DFT results

Crystal & System & Functional & Remark & Result \\
\hline
a-SiO$_{2}$ with an OH site density of 4.1 sites/nm² & reaction O-H* + Hf(NMe2)4 → O-Hf(NMe2)3* + HNMe2 (Hf(NMe2)4 = tetrakis(dimethylamido)hafnium) at a full inhibitor layer of dichlorodimethylsilane (bound by SiMe2Cl2 + H* → SiC2H6Cl* + HCl; 2.8 per nm²), slab cell with a surface area of 1.45 nm² & HSE06-D3(BJ)//r2SCAN+rVV10 & not checked against measurements; from a constrained structure, not a true saddle; one patch of a glass that a learned potential made; the slab has a lower form & TS energy relative to separated reactants -0.47 eV; reaction barrier from the adsorbed state 0.28 eV \\
bare (110) face of tungsten & reaction WCl5 → WCl4* + Cl* at a full inhibitor layer of (dimethylamino)trimethylsilane (bound by SiMe3(NMe2) → SiC5H14N* + ½ H2; 2.0 per nm²), slab cell with a surface area of 1.48 nm² & rev-vdW-DF2//r2SCAN+rVV10 & not checked against measurements; from a constrained structure, not a true saddle; the inhibitors move aside, over an unknown barrier & TS energy relative to separated reactants -4.22 eV; reaction barrier from the adsorbed state 0.43 eV \\
a-Si$_{3}$N$_{4}$ with 4.3 NH$_{2}$/nm² and 4.3 NH/nm² & reaction C5H9O2* + H2 → tBuCOOH + H* at a full inhibitor layer of pivalic acid (bound by tBuCOOH + NH2* → C5H9O2* + NH3; 3.4 per nm²), slab cell with a surface area of 1.16 nm² & r2SCAN+rVV10 & this method missed its lab check on layers' densities and losses; a higher saddle may lie on the way; its edge-sharing tetrahedra may be unusually reactive; one patch of a glass that a learned potential made; the slab has a lower form & TS energy relative to separated reactants 1.81 eV; largest barrier from any local minimum along the path 1.77 eV \\
bare Ru(0001) & reaction RuO4 → RuO3* + O* at a full inhibitor layer of thiophene (bound by thiophene → C4H4S*; 2.5 per nm²), 1.57 nm² cell & rev-vdW-DF2//r2SCAN+rVV10 & not checked against measurements; an unconfirmed saddle & TS energy relative to separated reactants -2.10 eV; reaction barrier from the adsorbed state 0.47 eV; inhibitor-induced shift in transition-state energy (inhibited minus uninhibited surface, each at its best site) 2.44 eV \\
amorphous Al2O3 with 7.2 OH per nm² & reaction W(CO)6 → W(CO)5* + CO at a full inhibitor layer of (dimethylamino)trimethylsilane (bound by SiMe3(NMe2) + H* → SiC3H9* + C2H7N; 2.7 per nm²), 1.11 nm² cell & HSE06-D3(BJ)//r2SCAN+rVV10 & not checked against measurements; one patch of a glass that a learned potential made; the slab has a lower form & TS energy relative to separated reactants 2.42 eV; reaction barrier from the adsorbed state 3.15 eV; inhibitor-induced shift in transition-state energy (inhibited minus uninhibited surface, each at its best site) 1.95 eV; energy change of reaction from isolated reactants to adsorbed products 2.13 eV; reaction energy between isolated reactants and isolated products 1.31 eV \\